First-principles data

compound, case, theory, remark, Arrhenius E_a of the reaction from the adsorbed state at 250 °C [eV], "log k (base 10, k in s⁻¹) for the surface reaction from the adsorbed state at 250 °C", log10(k_−1/s⁻¹) for the reverse step at 250 °C, log10 of the reaction probability at 250 °C
amorphous SiO2 film surface with an areal OH density of 4.1/nm², "reaction O-H* + Mo(NtBu)2(NMe2)2 → O-Mo(NtBu)2(NMe2)* + HNMe2 (Mo(NtBu)2(NMe2)2 = bis(tert-butylimido)bis(dimethylamido)molybdenum) at a full inhibitor layer of bis(dimethylamino)dimethylsilane (bound by SiMe2(NMe2)2 + H* → SiC4H12N* + C2H7N; 2.1 per nm²), lateral cell area 1.45 nm², under 10 Pa of gas", transition-state theory on optB88-vdW//r2SCAN+rVV10, "not checked against measurements; from a constrained structure, not a true saddle; one patch of a glass that a learned potential made; the slab has a lower form; with estimated vibrations", 0.94, -1.2, 8.2, -11.0